DFT results

crystal & system & theory & remark & result \\
\hline
oxygen vacancy in amorphous In–Ga–Zn–O (In:Ga:Zn = 3:2:1) & Fermi energy at EC, chemical potential set by ½O2 & HSE06 & a learned potential made the glass; not checked against measurements & σ over samples of min E_f + Em (long-range), charge +2 0.20 eV \\
O vacancy in low-density a-InGaZnO4 (density 5.53 g/cm³) & Fermi energy at EC, chemical potential set by ½O2 & HISS & a learned potential made the glass; not checked against measurements & σ over samples of min E_f + Em (long-range), charge +2 0.07 eV \\
H_i in a-Ga-Zn-O (Ga:Zn = 1:1) & Fermi energy at EC, chemical potential set by ½H2 & HISS & a learned potential made the glass; the activation energy is too high, to judge by measurements & σ over samples of min E_f + Em (long-range), charge +1 0.07 eV \\
hydrogen interstitial (H_i) in a-In-Ga-Zn-O with In:Ga:Zn = 1:1:2 & Fermi energy at EC, chemical potential set by ½H2 & HSE06 (relaxed in HSE06) & a learned potential made the glass; the activation energy is too high, to judge by measurements & σ over samples of min E_f + Em (long-range), charge +1 0.06 eV \\
H_i in a-In-Zn-O (In:Zn = 1:5) & Fermi energy at EC, chemical potential set by ½H2 & HSE06 (relaxed in HSE06) & a learned potential made the glass; the activation energy is too high, to judge by measurements & σ over samples of min E_f + Em (long-range), charge +1 0.09 eV \\
interstitial H in amorphous In-Ga-Zn oxide (In:Ga:Zn = 1:4:1) & Fermi level at the conduction band minimum, against ½H2 & HISS & a learned potential made the glass; the activation energy is too high, to judge by measurements & σ over samples of min E_f + Em (long-range), charge +1 0.18 eV \\
an O vacancy in amorphous In-Zn oxide (In:Zn = 5:1) & Fermi level at the conduction band minimum, against ½O2 & HISS & a learned potential made the glass; not checked against measurements & σ over samples of min E_f + Em (long-range), charge +2 0.26 eV \\
an O vacancy in amorphous Ga-Zn oxide (Ga:Zn = 2:1) & Fermi level at the conduction band minimum, against ½O2 & HISS & a learned potential made the glass; not checked against measurements & σ over samples of min E_f + Em (long-range), charge +2 0.20 eV \\